HfVMn4 [F-43m] / LDA (VWN) / D(E) averaged from about 0.4 eV below to about 0.4 eV above E_F: 1.556 states/eV per atom / degree of spin polarisation around E_F: 12.56 % / highest spin magnetic moment among all atomic sites: 0.715 μB
Ti3Pd5 [P4/mmm], In substituting for Ti (next to 9 Pd and 5 Ti), 16.7% In / OFR2 / D(E) averaged from about 0.4 eV below to about 0.4 eV above E_F: 0.653 states/eV per atom
Fe4TiMg [No. 216] / MVS (remark: doubtful) / D(E) averaged from about 0.4 eV below to about 0.4 eV above E_F: 0.803 states/eV per atom / degree of spin polarisation around E_F: -59.08 % / highest spin magnetic moment among all atomic sites: 2.552 μB
Co8RhS8 [No. 139], Fe(Co), on 1 of 16 sublattice sites / HISS / D(E) averaged from about 0.4 eV below to about 0.4 eV above E_F: 0.130 states/eV per atom
Ni8LaP2 [No. 12], neutral V(Ni) (next to 9 Ni and 1 P), 33-atom host supercell / DFT-LDA / D(E) averaged from about 0.4 eV below to about 0.4 eV above E_F: 0.772 states/eV per atom
RhMn3Ti4 [No. 47], Cu(Mn) (site 1 of 2), on 1 of 12 sublattice sites / r2SCAN+rVV10 (remark: doubtful) / D(E) averaged from about 0.4 eV below to about 0.4 eV above E_F: 0.672 states/eV per atom / degree of spin polarisation around E_F: -51.06 % / total spin moment per cell: 3.399 μB / highest spin magnetic moment among all atomic sites: 1.309 μB
Sc4SbBi3 [No. 13] / HISS / D(E) averaged from about 0.4 eV below to about 0.4 eV above E_F: 0.102 states/eV per atom
GeSiC3 [No. 8], B(C) (site 6 of 6), on 1 of 18 sublattice sites / rSCAN / D(E) averaged from about 0.4 eV below to about 0.4 eV above E_F: 0.070 states/eV per atom